Calculations on Cl_O in amorphous In-Ga-Zn-O (In:Ga:Zn = 1:3:2) (O position, pre-defect bond distances (Å): 1.79 (Ga), 1.94 (Zn), 2.10 (Zn), 2.41 (In)) with DD-PBE0 (remark: a learned potential made the glass; not checked against measurements; one site in one model; includes a lasting rearrangement of the glass) yield an energy of reaction of ½Cl₂ with the oxygen vacancy of charge 0 to give a filled site of charge +1 (Fermi level at the bottom of the conduction band, negative if energetically favourable) of 0.09 eV.